Calculated properties

- uncovered (100) face of copper, surface Cu atom (bonded to 8 Cu, and to In of the adsorbate; level with the adsorbate-free surface's top heavy atom; one of 2 alike) beside reacted InMe3 (split into CH3In (on Cu) and 2 × CH3 (on Cu)), areal coverage of 0.99 per square nanometer: r²SCAN ΔSCF on r²SCAN+rVV10 geometries (remark: its lab check passed, but had no case like this; other products may be lower) Cu 2p3/2 core-level binding energy (CLBE, Fermi-level reference, aligned to one measured peak) 932.80 eV, Cu 2p3/2 BE shift from the substrate signal 0.00 eV, Cu 2p3/2 XPS shift due to initial-state effects, measured from the substrate's own peak -0.14 eV, final-state term of ΔE_B(Cu 2p3/2) relative to the substrate peak 0.14 eV